TiPI (space group P3m1), at 1 GPa
functional: r2SCAN+rVV10
unit-cell parameter a: 3.679 Å
unit-cell parameter c: 6.108 Å
mass per unit volume: 4.770 g cm⁻³
average distance from each atom to its closest neighbor: 2.564 Å

HfVSi2 (space group Pmn21)
functional: GGA-PBEsol
near-Fermi-level density of states (DOS, window half-width ≈ 0.2 eV): 0.623 states/eV per atom

NbPtTe₄ (niobium platinum telluride) (space group P2/m), at a pressure of 4.5 GPa
functional: PBE+D3(BJ)
near-Fermi-level density of states (DOS, window half-width ≈ 0.2 eV): 0.633 states/eV per atom

LiSbTe2 (space group P-3m1), -3% uniaxial strain along [0001]
functional: GGA-PBEsol
calculated band-gap energy: 0.4 eV

NbMo₂Se₄ (niobium molybdenum selenide) (space group C2/m)
functional: GGA-PBE
near-Fermi-level density of states (DOS, window half-width ≈ 0.2 eV): 0.557 states/eV per atom

Cd₅ZnSe₆ (cadmium zinc selenide) (space group C2/m)
functional: r²SCAN
volume: 23 Å³ per atom

hcp Cd, under biaxial strain of -1.5% in the (101̄0) plane
functional: GGA-PBEsol
lowest optical phonon frequency at Γ (imaginary shown as negative): 38.64 cm⁻¹

ScSbSe₂Te, 2D slab
functional: GGA-PBEsol
calculated band-gap energy: 0.6 eV